| Compound | Case | Functional | Remark | Decadic logarithm of the reactive sticking coefficient at 300 °C in the absence of blocking by the layer |
|---|---|---|---|---|
| reaction Mo((CH3)3CN)2(N(CH3)2)2* → Mo((CH3)3CN)2(N(CH3)2)* + N(CH3)2* on Mo(110) precovered with 3.4 N(CH3)2 per nm² | simulation cell of 1.75 nm² in the surface plane | harmonic transition-state theory on RPBE//rev-vdW-DF2 | may be too fast, as any rise to the separated fragments isn't counted | -67.8 |
| surface reaction HCOOH(ad) → CHOH(ad) + O(ad) on ethylbenzene-modified Ru(0001) (1.3 molecules nm⁻²) | 1.59 nm² cell, PhEt: ethylbenzene | harmonic transition-state theory on optB88-vdW//rev-vdW-DF2 | the same calculation in rev-vdW-DF2 missed its lab check on clean surfaces' barriers; any barrier to entering the layer is left out | -2.5 |